First-principles data

HfNi2Si2 (I4/mmm), +2% uniaxial strain along [001], other dimensions held
functional: DFT (r2SCAN)
resistivity ρ at 300 K: 12.9 μΩ·cm

TaNb2Au3 (P4/mmm), on the lattice of TaNb2Rh3
functional: DFT (r2SCAN)
resistivity ρ at 300 K: 10.1 μΩ·cm